DFT results

HISS run on an O vacancy with added S near the interface of amorphous SiO2 on amorphous InGaZnO4 (model 2), 0.4 Å into the amorphous SiO2 from interface 1 (remark: one site in one model; includes a wider rearrangement of the stack; not checked against measurements) finished: E_bind of S (isolated-atom reference, positive = stable against loss of the atom), same charge +2 with and without the atom = 3.21 eV, E_bind of S (isolated-atom reference, positive = stable against loss of the atom), same charge +1 with and without the atom = 3.63 eV, E_bind of S (isolated-atom reference, positive = stable against loss of the atom), same charge 0 with and without the atom = 4.35 eV, S binding energy with E_F at the valence band edge of a-InGaZnO4 (free-atom reference, positive = bound) = 4.91 eV, sulfur binding energy (positive when bound, relative to the free atom) for a midgap Fermi level in amorphous InGaZnO4 = 3.68 eV, sulfur binding energy (positive when bound, relative to the free atom) for E_F at the bottom of the conduction band of amorphous InGaZnO4 = 4.35 eV